| Formula | Case | Method | Remark | Magnitude of the negative IR difference peak per cell, as the intensity of one line of equal height [km/mol] |
|---|---|---|---|---|
| amorphous SiO2 with a surface OH density of 4.1 nm⁻² | loss peak (mostly the bend of OH bonded to Si) in the infrared difference spectrum (after less before, reacting groups only, field normal to the surface, 20 cm-1 line width) of the step O-H* + (O)2Hf(C5H5)(NMe2)* → (O)3Hf(C5H5)* + HNMe2 (earlier: HfCp(NMe2)3 binds at O-H and loses NMe2 as HNMe2, then the grafted group loses NMe2 as HNMe2 to another O-H), computational cell 1.5 nm² in area | r2SCAN+rVV10 | not checked against measurements; one small patch, and a learned potential made the glass; the product may have lower forms | 29 |